[PBE0@PBE] IrSbS [Pmn2_1, No. 31], (100) face, slab thickness = 3.8 Å: ionization energy = 5.62 eV
[PBE+D3(BJ)] MgGeP2 [Pna2_1, No. 33], (010) face, slab thickness = 12.2 Å: ionization energy = 5.29 eV